Computed values

| crystal | symmetry | functional | E_form [eV per atom] |
|---|---|---|---|
| rubidium germanium chloride (RbGeCl3) | P2_1/m | r2SCAN+rVV10 | -1.56 |